When GaNiLa (space group No. 62) is calculated with DFT-r2SCAN, the formation energy from the elements is -0.57 eV per atom.